formula	space group	theory	result
rhombohedral LaHfN2	R-3m, rhombohedral	PBEsol	elastic constant C13 137.4 GPa; elastic constant C33 380.1 GPa; elastic constant C44 139.8 GPa; intraband plasma frequency ωp (isotropic average) 5.380 eV; ħω_p,ab 5.612 eV; intraband plasma energy for polarisation parallel to the c axis 4.882 eV
NiAs-type ScTe	-	PBEsol	elastic constant C13 66.74 GPa; elastic constant C33 109.2 GPa; elastic constant C44 68.35 GPa; polycrystalline Poisson's ratio ν (Hill average) 0.282; longitudinal acoustic velocity (polycrystalline average) 4.499 km s⁻¹; polycrystalline transverse sound velocity 2.477 km s⁻¹
GaAlPSb	R3m	LDA	elastic constant C13 34.53 GPa; elastic constant C33 142.0 GPa; elastic constant C44 34.93 GPa; polycrystalline Poisson's ratio ν (Hill average) 0.256; theoretical Vickers hardness (Hv, empirical model) 6.117 GPa; longitudinal acoustic velocity (polycrystalline average) 5.323 km s⁻¹
tetragonal Ir2MgAl	P4/mmm, tetragonal	HSE03	elastic constant C13 121.9 GPa; elastic constant C33 309.8 GPa; elastic constant C44 128.2 GPa; polycrystalline Poisson's ratio ν (Hill average) 0.247; longitudinal acoustic velocity (polycrystalline average) 5.247 km s⁻¹; polycrystalline transverse sound velocity 3.041 km s⁻¹
trigonal In5AlP4As2	P3m1, trigonal	PBEsol	elastic constant C13 35.44 GPa; elastic constant C33 130.6 GPa; elastic constant C44 25.82 GPa; polycrystalline Poisson's ratio ν (Hill average) 0.293; theoretical Vickers hardness (Hv, empirical model) 4.759 GPa; longitudinal acoustic velocity (polycrystalline average) 4.748 km s⁻¹
Zn2Mg2SeTe3	R3m	HSE06	elastic constant C13 26.67 GPa; elastic constant C33 80.00 GPa; elastic constant C44 15.06 GPa; polycrystalline Poisson's ratio ν (Hill average) 0.315; longitudinal acoustic velocity (polycrystalline average) 3.921 km s⁻¹; polycrystalline transverse sound velocity 2.036 km s⁻¹
LiBaAgVSe4	I-4	PBEsol	elastic constant C13 27.97 GPa; elastic constant C33 49.46 GPa; elastic constant C44 11.63 GPa; largest single-site spin moment (m_max) 1.012 μB; polycrystalline Poisson's ratio ν (Hill average) 0.355; longitudinal acoustic velocity (polycrystalline average) 3.372 km s⁻¹
rhombohedral BeZn4SSe4	R3m, rhombohedral	PBEsol	elastic constant C13 40.83 GPa; elastic constant C33 134.3 GPa; elastic constant C44 28.73 GPa; polycrystalline Poisson's ratio ν (Hill average) 0.298; longitudinal acoustic velocity (polycrystalline average) 4.771 km s⁻¹; polycrystalline transverse sound velocity 2.561 km s⁻¹